monoclinic Mn₂FePtPd₈ [Cm, no. 8] by DFT (PBEsol) => electronic DOS in a window of about ±0.4 eV centered on the Fermi energy 0.883 states/eV per atom, spin polarization P close to the Fermi level 5.00 %, largest local spin magnetic moment μ_spin 3.892 Bohr magnetons
TaPd2, (001) film, about 12 Å thick, with Ag for the outermost Pd by DFT (PBEsol) => electronic DOS in a window of about ±0.2 eV centered on the Fermi energy 1.073 states/eV per atom
trigonal ordered Hf₀.₂₅Ti₀.₇₅Zn₂ [P3m1, no. 156], neutral missing titanium atom (next to 3 Hf, 1 Ti and 12 Zn), 36 atoms/cell by AM05 => electronic DOS in a window of about ±0.4 eV centered on the Fermi energy 0.833 states/eV per atom, spin polarization P close to the Fermi level -4.86 %, total spin magnetic moment of the cell 8.142 Bohr magnetons, largest local spin magnetic moment μ_spin 0.949 Bohr magnetons
trigonal Nb₂Pt₃S₈Se₂ [P-3m1, no. 164], substitutional bismuth impurity at the selenium site, substituted fraction x = 1/6 by r2SCAN+D3(BJ) => unit-cell edge length a 3.503 Å, unit-cell parameter c 28.13 Å, average distance from the impurity site to the 3 nearest atoms 2.736 Å, per-atom volume change ΔV/V0 0.640 %
ilmenite-type ZnSnO₃, substitutional calcium impurity at the zinc site, substituted fraction x = 1/8 by HSE06 hybrid DFT => substitution energy E_sub -3.31 eV
monoclinic SrZrO₃ [C2/c, no. 15], (001) slab, thickness t = 11.1 Å by HSE12 (remark: doubtful: it includes the strain energy of another functional's geometry) => surface energy σ 1.02 J/m2
tetragonal BaMgAg [I4/mmm, no. 139] by DFT (PBEsol) => min. optical phonon freq. at Γ (imag. as negative) 55.12 cm^-1
Zr₃Se₄Te₂, ultrathin sheet by r2SCAN meta-GGA => ionization energy 5.29 eV
orthorhombic ScFeAl [Amm2, no. 38], neutral missing scandium atom (next to 5 Al, 7 Fe and 4 Sc), 36-atom simulation cell, with respect to the elemental phases by r2SCAN+rVV10 (remark: doubtful: it includes the strain energy of another functional's geometry) => E_f 3.19 eV
orthorhombic ordered Sn₀.₁Ge₀.₉ [Imm2, no. 44], neutral oxygen interstitial, 30 atoms/cell by HSE06 hybrid DFT => electronic DOS in a window of about ±0.4 eV centered on the Fermi energy 0.008 states/eV per atom
hexagonal SrAuSi [P-6m2, no. 187], substitutional lead impurity at the silicon site, substituted fraction x = 1/8 by r2SCAN+SOC => substitution energy E_sub 0.27 eV
HfTiZr4Ga4 [P4/m] by PET-OMat-S (machine-learned potential) => transverse sound velocity vt of the polycrystalline aggregate 3.049 km/s, Debye temperature (elastic) 374.0 K
monoclinic ordered Zr₀.₅Ti₀.₅Se₂ [C2/m, no. 12], ultrathin sheet, 1 monolayer by rVV10 => workfunction 5.46 eV
ScPdAu4 [C2/m], (010) surface, 4.3 Å film by HSE12s => theoretical energy band gap 0.00 eV
tetragonal MgAu₅Cu₄ [P4/mmm, no. 123], (110) slab, thickness t = 9.0 Å by HSE06 hybrid DFT => theoretical energy band gap 0.00 eV
rhombohedral V₂CAs₂ [R-3m, no. 166], ultrathin sheet, 2-layer by r2SCAN+D3(BJ) => workfunction 5.18 eV
tetragonal Pd₅AuIn₂ [I4/mmm, no. 139] by r2SCAN meta-GGA (remark: doubtful) => electronic DOS in a window of about ±0.4 eV centered on the Fermi energy 0.446 states/eV per atom
InGaAs2 [Pmm2] by r2SCAN meta-GGA => unit-cell edge length a 4.156 Å, unit-cell edge length b 12.55 Å, unit-cell parameter c 5.867 Å
trigonal TaMoC₂ [P3, no. 143], substitutional zirconium impurity at the tantalum site (site 1 of 3), substituted fraction x = 1/9 by MS-B86bl => electronic DOS in a window of about ±0.4 eV centered on the Fermi energy 0.308 states/eV per atom
tetragonal Sr₂Pd₄Ge₃Si [P-4m2, no. 115], neutral missing germanium atom (5-fold site), 30-atom simulation cell, with respect to the elemental phases by HSE06 hybrid DFT (remark: doubtful: it includes the strain energy of another functional's geometry) => E_f 1.25 eV
rhombohedral MnGa [R-3m, no. 166], substitutional iron impurity at the manganese site (site 1 of 3), substituted fraction x = 1/13 by r2SCAN+rVV10 (remark: doubtful: it includes the strain energy of another functional's geometry) => substitution energy E_sub -0.25 eV
cubic V₃Mo₅ [Im-3m, no. 229], neutral missing molybdenum atom (next to 2 Mo and 6 V), 32-atom cell, Mo-rich growth conditions by r2SCAN-L (remark: doubtful: it includes the strain energy of another functional's geometry) => E_f 3.55 eV
L10 MnAl, substitutional gold impurity at the manganese site, substituted fraction x = 1/16 by r2SCAN meta-GGA => electronic DOS in a window of about ±0.4 eV centered on the Fermi energy 0.518 states/eV per atom, spin polarization P close to the Fermi level -34.41 %, largest local spin magnetic moment μ_spin 3.016 Bohr magnetons
CaMg3B16 [Pm] by r2SCAN meta-GGA => formation energy per atom -0.21 eV/atom